Relaxed structures from a DFT study of the gas-phase protolysis In(CH3)Cl2 + HCl → InCl3 + CH4

They can include metastable forms and fragments. Learned potentials proposed many of the starting structures.

The reactants' complex (1 C, 3 Cl, 4 H and 1 In atoms, singlet), relaxed in ωB97X-D3(BJ):
9
pbc="F F F"
In -0.571 0.534 0.047
C 0.702 -0.244 -1.451
H 0.728 -1.34 -1.382
H 0.33 0.049 -2.443
H 1.716 0.16 -1.319
Cl -0.758 2.761 0.661
Cl -2.38 -0.696 0.918
Cl 0.709 -0.368 2.397
H -0.476 -0.855 2.573
